LaNi9In2 (space group P4/mbm) / r2SCAN meta-GGA / nearest-neighbour Ni–Ni distance 2.37 Å / shortest Ni–In bond length 2.65 Å / shortest La–Ni bond length 3.05 Å
Au2Se (space group #129) / r2SCAN+rVV10 / N(E_F) 0.004 per eV per atom
La2PdAu3Ga4 (space group #115) / r2SCAN meta-GGA / G 31.1 GPa / E-modulus 84.6 GPa / Poisson's ratio 0.36 / mass density 10.1 g/cm³ / bulk modulus under hydrostatic loading 103 GPa / universal anisotropic index 0.62
LaIrPdGe2 (space group P4/nmm) / r2SCAN meta-GGA / width of the energy range where the principal components of Re ε differ in sign 0.00 eV / mean imaginary dielectric constant ε₂ due to interband transitions at wavelengths of 800 to 2500 nm 28
Mn3Ni4Zn (space group #166) / r2SCAN meta-GGA / ω_p 6.06 eV / rms electron group velocity at E_F 7.05 ×10⁵ m/s / λ × ρ_0 11.5 ×10⁻¹⁶ Ω m² / smallest principal plasma frequency 5.98 eV / Drude plasma energy (maximum over directions) 6.10 eV / ρ × λ (best axis) 11.4 ×10⁻¹⁶ Ω m²
CsCdBr3 (space group P63/mmc) / r2SCAN+rVV10 / average Bader volume per Cs atom 39.5 Å³ / average Bader volume per Cd atom 16.4 Å³ / average Bader volume per Br atom 37.4 Å³
CaLaFeVO6 (space group #7) / r2SCAN meta-GGA / asymptotic Curie temperature -104 K
Hf2Ru5SiB2 (space group #127) / r2SCAN meta-GGA / ω_p 3.44 eV / rms electron group velocity at E_F 4.02 ×10⁵ m/s / λ × ρ_0 19.2 ×10⁻¹⁶ Ω m² / smallest principal plasma frequency 2.23 eV / Drude plasma energy (maximum over directions) 5.05 eV / ρ × λ (best axis) 10.0 ×10⁻¹⁶ Ω m²
V12NiGa3 (space group #47) / r2SCAN meta-GGA / N(E_F) 1.08 per eV per atom
AgIn (space group #187) / r2SCAN meta-GGA / N_4d(E_F) of Ag in states/(eV·Ag atom) 0.049 / N_5s(E_F) of In in states/(eV·In atom) 0.12 / N_5p(E_F) of In in states/(eV·In atom) 0.29
Ba2MgZn3Ge4 (space group #115) / r2SCAN meta-GGA / average Bader volume per Ba atom 26.0 Å³ / average Bader volume per Mg atom 7.0 Å³ / average Bader volume per Zn atom 17.6 Å³ / average Bader volume per Ge atom 27.8 Å³
C16H12N2O8Zn (space group #43) / r2SCAN+rVV10 / DOS effective mass m_d* of the conduction band 6.2 m_e / effective conduction band density of states (300 K) 3.9e+20 cm^-3 / ΔE to next CB 0.00 eV / hole effective mass m_p* 21 m_e / hole density-of-states effective mass 18 m_e / effective density of states at the valence band edge at 300 K 2e+21 cm^-3
C8H26Br6O4S4Te (space group #2) / HSE06 hybrid DFT / calculated band gap 3.4 eV
Ba3NpHf2O9 (space group #164) / r2SCAN meta-GGA / electron mass parallel to the c-axis 14 m_e
BaSr2MgSe4 (space group Cmcm) / r2SCAN+rVV10 / DOS effective mass m_d* of the conduction band 0.47 m_e / effective conduction band density of states (300 K) 8.2e+18 cm^-3 / ΔE to next CB 0.23 eV / hole effective mass m_p* 1.1 m_e / hole density-of-states effective mass 1.2 m_e / effective density of states at the valence band edge at 300 K 3.2e+19 cm^-3
VIrZn2 (space group F-43m) / r2SCAN meta-GGA / elastic modulus c11 206 GPa / elastic modulus c12 197 GPa / elastic modulus c44 101 GPa
Na3Sc3MoO8 (space group C2/m) / r2SCAN+U / effective hole mass along a direction 5° from the a axis 29 m_e / m_h* (∥ b) 33 m_e
Na3Cd3RuO8 (space group #166) / r2SCAN meta-GGA / volume 13 Å3/atom
Sc2S3-type diytterbium triselenide / r2SCAN+rVV10 / formation energy -1.8 eV/atom; vs measured: formation enthalpy -965.7 kJ/mol (298 K, direct synthesis calorimetry)
BaCu2GaGe (space group P4/nmm) / r2SCAN meta-GGA / shortest Cu–Ge bond length 2.51 Å / shortest Cu–Ga bond length 2.55 Å / shortest Ba–Ge bond length 3.37 Å
CoNi5 (space group #38) / r2SCAN meta-GGA / average Bader volume per Co atom 10.3 Å³ / average Bader volume per Ni atom 10.6 Å³
Pd5AgAu4 (space group #123) / r2SCAN meta-GGA / B_0 164 GPa
CuCr3(PO4)4 (space group Pm) / r2SCAN+U / average Bader charge of Cu 1.37 e / average Bader charge of Cr 2.03 e / average Bader charge of P 3.87 e / average Bader charge of O -1.43 e
Sn2Te5 (space group C2/m) / r2SCAN+rVV10 / band-gap shift per unit pressure -357 meV/GPa / calculated band-gap deformation potential dE_g/d ln V 7.05 eV / calculated direct band gap deformation potential ∂E_g,dir/∂ln V 2.18 eV / bulk modulus under hydrostatic loading 19.8 GPa
Zr3NbAl2 (space group #164) / r2SCAN meta-GGA (remark: metallic, and in good metals electrons carry most of the heat) / Pugh's ratio B/G 1.93 / v_l 5.81 km s⁻¹ / transverse sound velocity 3.22 km s⁻¹ / average sound velocity 3.59 km s⁻¹ / Debye temp. 395 K / minimum lattice contribution to the thermal conductivity 0.94 W/mK
MoNi2Si2 (space group P4/mbm) / r2SCAN meta-GGA / ε_2 at 0.5 eV excluding the intraband (Drude) term 32 / ε_2 at 0.75 eV excluding the intraband (Drude) term 31 / ε_2 at 1 eV excluding the intraband (Drude) term 33 / ε_2 at 1.25 eV excluding the intraband (Drude) term 23 / ε_2 at 1.5 eV excluding the intraband (Drude) term 16 / ε_2 at 2 eV excluding the intraband (Drude) term 13
ScMgAuIn (space group #216) / r2SCAN meta-GGA / G 28.1 GPa / E-modulus 75.7 GPa / Poisson's ratio 0.35 / mass density 7.94 g/cm³ / bulk modulus under hydrostatic loading 82.9 GPa / universal anisotropic index 4.3
Zr3BiN (space group Cmcm) / r2SCAN meta-GGA / B_0 131 GPa
Ca4BiPO (space group #107) / HSE06 hybrid DFT / calculated band gap 1.8 eV
bcc elemental thallium / r2SCAN meta-GGA / DOS(E_F) (with SOC) 0.46 per eV per atom
Pd9SnBi2 (space group #123) / r2SCAN meta-GGA / principal EFG component V_zz at the Sn site -2.11 ×10²¹ V/m² / (V_xx − V_yy)/V_zz at the Sn site 0.00 / principal EFG component V_zz at the Bi site 4.72 ×10²¹ V/m² / (V_xx − V_yy)/V_zz at the Bi site 0.00 / size of the Bi NMR quadrupolar coupling C_Q 48.2 MHz / highest pure quadrupole resonance frequency of bismuth 8.03 MHz
La2Pd4AuP3 (space group #115) / r2SCAN meta-GGA / ħω_p (intraband, unscreened) 3.58 eV / smallest principal Drude plasma energy ħω_p 2.46 eV / lowest volume plasmon energy E_p 13.56 eV / solar absorptance at zero transmittance 49 % / daylight transmittance of a 10 nm film 33 % / width of the energy range where the principal components of Re ε differ in sign 0.00 eV